1. O on the N site of a two-Si-coordinated N dangling bond near the interface of Si<sub>3</sub>N<sub>4</sub> on the polar surfaces of GaN, depth 2.5 Å in a-Si<sub>3</sub>N<sub>4</sub> from interface 2 with the N face (000-1) of GaN: HSE06 (remark: one site in one model; its depth differs with its charge) net spin magnetic moment in charge state 0 0.00 Bohr magnetons, distance from the O atom to its nearest bonded neighbor, Si, in the 0 charge state 1.551 Å, intrinsic atomic orbital charge, O atom, q = 0 -1.01 e
2. an N vacancy with added H near the interface of pseudomorphic Al0.25Ga0.75N on GaN(0001), 1.0 Å into the Al0.25Ga0.75N from interface 1, the Ga face, (0001), of GaN against Al0.25Ga0.75N: HSE06 (remark: one site in one model) net spin magnetic moment in charge state +1 1 Bohr magnetons, distance from the H atom to its nearest bonded neighbor, Ga, in the +1 charge state 1.773 Å, intrinsic atomic orbital charge, H atom, q = +1 -0.14 e, max. Hirshfeld spin per atom (Ga, q = +1) 0.22 Bohr magnetons
3. near-interfacial V_O defect with one F atom added, a-HfO<sub>2</sub> on a-Al<sub>2</sub>O<sub>3</sub>, 1.9 Å into the a-HfO<sub>2</sub> from interface 1: HSE06 (remark: one site in one model) net spin magnetic moment in charge state +1 0.00 Bohr magnetons, distance from the F atom to its nearest bonded neighbor, Hf, in the +1 charge state 2.134 Å, intrinsic atomic orbital charge, F atom, q = +1 -0.51 e
4. interstitial Ga near the interface of amorphous HfO2 on amorphous InGaZn4O7, 0.1 Å into the amorphous HfO2 from interface 2, bonded to 5 O at charge +3, bonded to 5 O at charge +1: HSE06 (remark: one site in one model) net spin magnetic moment in charge state +2 1 Bohr magnetons, distance from the Ga atom to its nearest bonded neighbor, O, in the +2 charge state 1.826 Å, intrinsic atomic orbital charge, Ga atom, q = +2 0.76 e, max. Hirshfeld spin per atom (Ga, q = +2) 0.33 Bohr magnetons